[r2SCAN meta-GGA] Na2Pd2O3 (P21/m): calculated Eg^dir = 1.44 eV